Simulation summary

trigonal SrCuO6I in P312, neutral point defect I(i), 27-atom cell, μi = μi(pure element)
functional: DFT-HSE06
remark: doubtful: two programs disagree under PBEsol
defect formation energy: 1.6 eV

monoclinic Na2ZnO2 in P21/c, neutral point defect V(Na) (site 2 of 2), 40-atom cell, μi = μi(pure element)
functional: r²SCAN+rVV10
defect formation energy: 3.3 eV

trigonal CaY3Pt8 in P3m1, neutral point defect V(Y) (next to 12 Pt and 4 Y), 36-atom cell, μi = μi(pure element)
functional: DFT-PBEsol
defect formation energy: 2.8 eV

monoclinic Ta2NbCN2 in Cm, neutral point defect V(C) (next to 6 Ta), 36-atom cell, μi = μi(pure element)
functional: r²SCAN+SOC
remark: doubtful: it includes the strain energy of another functional's geometry
defect formation energy: 2.1 eV

trigonal Ga5Al3Se4S4 in P3m1, neutral point defect V(S) (site 2 of 4), 48-atom cell, μi = μi(pure element)
functional: HSE06+D3(BJ)
remark: doubtful: it includes the strain energy of another functional's geometry
defect formation energy: 3.8 eV

tetragonal LaAu2Ge2 in P4/nmm, neutral point defect V(Au) (4-fold site), 30-atom cell, μi = μi(pure element)
functional: PET-OMAD-S (machine-learned potential)
defect formation energy: 0.9 eV

Nb2RhAl3 in P63/mmc, neutral Rh-on-Al antisite, 36-atom cell, from the pure elements
functional: DFT-HSE06
remark: doubtful: it includes the strain energy of another functional's geometry
defect formation energy: 0.4 eV

tetragonal Sc2Zr2Ag in I4/mmm, neutral point defect Sc(Zr), 25-atom cell, μi = μi(pure element)
functional: r²SCAN+D3(BJ)-ATM
defect formation energy: 0.1 eV